First-principles data

MgSnGe2Sb4 (Cm), +3% uniaxial strain along [010]
functional: GGA-PBE
remark: doubtful
strain energy per atom: 5.617 meV/atom

HgZnSeTe (P2, No. 3), -1.5% biaxial strain in the (001) plane
functional: GGA-PBEsol
strain energy per atom: 2.433 meV/atom
mean biaxial stress (tension positive): -1.015 GPa